With r2SCAN+U, we obtain for V₂O₃F [Cmcm] a magnetization M of 0.50 Bohr magnetons per atom.
With r2SCAN+rVV10, we obtain for LiSr₄In₃ [R3̄m] a magnetization M of 0.00 Bohr magnetons per atom.
Calculations on Hf2AlC MAX phase [P63/mmc] with r2SCAN yield a magnetization M of 0.00 Bohr magnetons per atom.
With r2SCAN+D4, we obtain for SbF3 [Ama2] a magnetization M of 0.00 Bohr magnetons per atom.
Calculations on PtTe₅ [P2₁/m] with r2SCAN yield a magnetization M of 0.00 Bohr magnetons per atom.
With HSE06, we obtain for Li4TaNb3O12 [R3] a magnetization M of 0.00 Bohr magnetons per atom.
With PBEsol, we obtain for Y₃MgAl [Cmcm] a magnetization M of 0.00 Bohr magnetons per atom.
Calculations on BeSO₄·4H₂O [I4̄c2] with r2SCAN+rVV10 yield a magnetization M of 0.00 Bohr magnetons per atom.
With r2SCAN, we obtain for InAl3As4 [P-43m] a magnetization M of 0.00 Bohr magnetons per atom.
Calculations on CsNaHfTe3 [Cmcm] with r2SCAN yield a magnetization M of 0.00 Bohr magnetons per atom.
With r2SCAN+rVV10, we obtain for Pd₅Te₆ [C2/m] a magnetization M of 0.00 Bohr magnetons per atom.
Calculations on Ca₅As₃ [P6₃/mcm] with r2SCAN (remark: the magnetic order is undecided) yield a magnetization M of 0.12 Bohr magnetons per atom.
With r2SCAN, we obtain for Nb₂NiSi₂ [P4/mbm] a magnetization M of 0.00 Bohr magnetons per atom.
Calculations on LaLuAl₄ [F4̄3m] with r2SCAN+rVV10 yield a magnetization M of 0.00 Bohr magnetons per atom.
With r2SCAN+rVV10, we obtain for rocksalt NdSe [Fm3̄m] (remark: 4f moments left out) a magnetization M of 0.00 Bohr magnetons per atom.
With r2SCAN, we obtain for YAuAl [Pnma] a magnetization M of 0.00 Bohr magnetons per atom.
Calculations on Ta4Ru [I4/m] with r2SCAN yield a magnetization M of 0.00 Bohr magnetons per atom.
Calculations on FeCoSi [Pnma] with r2SCAN yield a magnetization M of 1.14 Bohr magnetons per atom.
Calculations on Ca₃Al₂Si₃O₁₂ [Ia3̄d] with HSE06 yield a magnetization M of 0.00 Bohr magnetons per atom.
Calculations on Ti₄O₃N [Pm3̄m] with r2SCAN yield a magnetization M of 0.03 Bohr magnetons per atom.
Calculations on perovskite CaZrS₃ [Pnma] with r2SCAN yield a magnetization M of 0.00 Bohr magnetons per atom.
Calculations on Tm₂GaSi [P2₁/m] with r2SCAN (remark: 4f moments left out; the magnetic order is undecided) yield a magnetization M of 0.07 Bohr magnetons per atom.
With r2SCAN+rVV10, we obtain for Bi₂AlSe₄Br [C2/m] a magnetization M of 0.00 Bohr magnetons per atom.
Calculations on Ca₂Ni₂Cu [Immm] with r2SCAN+rVV10 yield a magnetization M of 0.00 Bohr magnetons per atom.